breithauptite (NiSb) (space group P63/mmc), element: Sb by r2SCAN, calibrated -> isomer shift of ¹²¹Sb 0.54 mm/s